Calculated properties

c-boron phosphide, La replacing B (LaB), charge state 0, optimized geometry with off-center La, 1E20 defects/cc / PBEsol (partly with r²SCAN force constants) + T-matrix and Boltzmann transport (remark: the same calculation in r2SCAN missed its lab check; from a small supercell, whose images affect the defect strongly; the force constants are rough) / lattice thermal conductivity at 300 K with a boundary scattering length of 20 nm: 23.5 W/mK / lattice thermal conductivity at 300 K with a boundary scattering length of 100 nm: 46.2 W/mK / lattice thermal conductivity at 300 K with a boundary scattering length of 1000 nm: 65.4 W/mK